First-principles data

Formula & Symmetry & Method & Result \\
\hline
SrMg2Ag4Zn & #166 & DFT (r2SCAN) & calculated band gap 0.0 eV \\
Ca3Ga2 & P4/mbm & DFT (r2SCAN) & mean Bader basin volume (Ca) 18.3 Å³; mean Bader basin volume (Ga) 42.7 Å³ \\
NbCoRu2 & #123 & DFT (r2SCAN) & largest spin moment within a sphere 1.44 μB \\
FrSr2Nb3O10 & #123 & DFT (r2SCAN) & electrons per atom (filled shells, Nb 4d) 2.6; band centre from the valence band top (filled shells, Nb 4d) -3.51 eV; electrons per atom (filled shells, O 2p) 5.0; band centre from the valence band top (filled shells, O 2p) -2.11 eV \\
Bi7Nb3O18 & #1 & DFT (r2SCAN) & mean electron mass 2.60 m_e \\
RbZn4AsP2 & #123 & hybrid DFT (HSE06) & calculated band gap 1.0 eV \\
Cs3PrNd2Te6 & #12 & r²SCAN+rVV10 & nearest neighbours (Nd–Te) 3.19 Å; nearest neighbours (Pr–Te) 3.21 Å; nearest neighbours (Cs–Te) 3.78 Å \\
Ru3Ir7 & #12 & DFT (r2SCAN) & colour CIELAB (L*) 89; colour CIELAB (a*) 0.00; colour CIELAB (b*) 0.00; colour CIELAB (C*) 1 \\
Y4IrPd3 & #25 & DFT (r2SCAN) & states at the Fermi level per eV per atom of its element (Y 4d) 0.84; states at the Fermi level per eV per atom of its element (Pd 4d) 0.11; states at the Fermi level per eV per atom of its element (Ir 5d) 0.30 \\
In6S7 & #11 & DFT (r2SCAN) & gap slope with pressure -114 meV/GPa; calculated gap slope with log volume 4.99 eV; calculated least direct gap slope with log volume 4.99 eV; hydrostatic bulk modulus 43.6 GPa \\
AmTa3O9 & #11 & DFT (r2SCAN) & energy above hull 6 meV/atom; cohesive energy 7.17 eV/atom; density 9.24 g/cm³; formation energy with spin-orbit coupling -3.197 eV/atom \\
Rb3K(CO3)2 & #164 & DFT (r2SCAN) & volume 18 Å³/atom \\
CsYbCoS3 & #63 & r²SCAN+rVV10 & field gradient Vzz (Cs) 7.47 ×10²¹ V/m²; field gradient's asymmetry (Cs) 0.66; quadrupole coupling size (Cs) 0.620 MHz; highest NQR line (Cs) 0.127 MHz; field gradient Vzz (Co) -1.63 ×10²¹ V/m²; field gradient's asymmetry (Co) 0.99 \\
Rb2HgZn3F12 & #11 & DFT (r2SCAN) & states at the Fermi level per eV per atom of its element (Hg 5d) 0.74; states at the Fermi level per eV per atom of its element (Zn 3d) 0.33; states at the Fermi level per eV per atom of its element (F 2p) 0.29 \\
Ba2NiTaO6 & #225 & DFT (r2SCAN) & mean spins with what they induce (Ni) 1 μB \\
Au3VSe4 & #215 & r²SCAN+rVV10 & mean electron mass 2.60 m_e \\
BaRh2Si & Pmmn & DFT (r2SCAN) & field gradient Vzz (Ba) -13.9 ×10²¹ V/m²; field gradient's asymmetry (Ba) 0.92; quadrupole coupling size (Ba) 79.4 MHz; highest NQR line (Ba) 45.0 MHz; field gradient Vzz (Rh) -6.93 ×10²¹ V/m²; field gradient's asymmetry (Rh) 0.65 \\
La3YTe6 & #14 & r²SCAN+rVV10 & electrons per atom (filled shells, Te 5p) 4.6; band centre from the valence band top (filled shells, Te 5p) -1.92 eV \\
Rb4BeO3 & P-1 & DFT (r2SCAN) & bulk over shear modulus 2.38; longitudinal sound speed 3.48 km/s; transverse sound speed 1.81 km/s; mean sound speed 2.02 km/s; Debye temperature 221 K; minimum lattice thermal conductivity 0.53 W/(m K) \\
K3GaF6 & #148 & DFT (r2SCAN) & electrons per atom (filled shells, K 3p) 6.0; band centre from the valence band top (filled shells, K 3p) -9.41 eV; electrons per atom (filled shells, Ga 4s) 0.4; band centre from the valence band top (filled shells, Ga 4s) -4.15 eV; electrons per atom (filled shells, Ga 4p) 0.6; band centre from the valence band top (filled shells, Ga 4p) -2.31 eV \\
EuFe2Si2 & #139 & r²SCAN+U & mean spins with what they induce (Eu) 7.12 μB; mean spins with what they induce (Fe) 2.31 μB \\
CaCu4In8 & #139 & DFT (r2SCAN) & unscreened plasma energy of free electrons 5.07 eV; lowest plasmon 11.83 eV; plasmonic quality −ε1/ε2 at 633 nm 0.89; sunlight absorbed by an opaque piece 23 %; daylight through a 10 nm film 14 %; width of hyperbolic range 0.00 eV \\
Y5IrS4 & #139 & DFT (r2SCAN) & plasma frequency 3.70 eV; rms Fermi velocity 5.04 ×10⁵ m/s; resistivity times mean free path 20.5 ×10⁻¹⁶ Ω m²; lowest plasma frequency 2.35 eV; highest plasma frequency 4.21 eV; resistivity times mean free path along best axis 16.1 ×10⁻¹⁶ Ω m² \\
La5ZnTe4 & I4/m & r²SCAN+rVV10 & elastic constant (C11) 121 GPa; elastic constant (C12) 34.4 GPa; elastic constant (C13) 13.5 GPa; elastic constant (C33) 148 GPa; elastic constant (C44) 15.5 GPa; elastic constant (C66) 31.3 GPa \\
SrAu4Ga8Si & #99 & DFT (r2SCAN) & resistivity times mean free path along worst axis 37.3 ×10⁻¹⁶ Ω m² \\
C10H16CoN2O4S4 & #14 & r²SCAN+rVV10 & field gradient Vzz (N) -6.91 ×10²¹ V/m²; field gradient's asymmetry (N) 0.86; quadrupole coupling size (N) 3.42 MHz; highest NQR line (N) 3.30 MHz; field gradient Vzz (Co) -14.5 ×10²¹ V/m²; field gradient's asymmetry (Co) 0.65 \\
V4W3Cr2 & #12 & DFT (r2SCAN) & elastic constant (C11) 411 GPa; elastic constant (C12) 172 GPa; elastic constant (C13) 176 GPa; elastic constant (C22) 349 GPa; elastic constant (C23) 233 GPa; elastic constant (C33) 344 GPa \\
α-Dy2S3 & - & DFT (r2SCAN) & mean Bader basin volume (Dy) 15.4 Å³; mean Bader basin volume (S) 25.5 Å³ \\
orthorhombic Sr2VO4 & - & r²SCAN+U & largest spin moment within a sphere 0.72 μB; mean spin splitting in the top 1 eV of filled states 0.001 eV; mean spin splitting in the bottom 1 eV of empty states 0.003 eV; best other order less best altermagnet 0.2 meV per magnetic atom \\
BaCaCrF7 & P21/c & r²SCAN+U shifted to the HSE06 gap & refractive index at 589 nm (at 23° from a) 1.52; refractive index at 589 nm (along b) 1.53; refractive index at 589 nm (at 25° from c) 1.54 \\
La2MoN3 & Immm & DFT (r2SCAN) & absorption of a small sphere in water (400 to 700 nm) 20 μm²/μm³; absorption of a small sphere in water (700 to 1350 nm) 6.2 μm²/μm³ \\
La3NiIn5 & #189 & DFT (r2SCAN) & interband ε2 (0.5 eV) 34; interband ε2 (0.75 eV) 31; interband ε2 (1 eV) 40; interband ε2 (1.25 eV) 33; interband ε2 (1.5 eV) 29; interband ε2 (2 eV) 26 \\